Q: What does RPA@r²SCAN give for Si2S3O (#5)?
A: The energy of mixing ΔE_mix (reference states: SiS2 and SiO2, both in space group I-42d) is 73.40 meV atom⁻¹.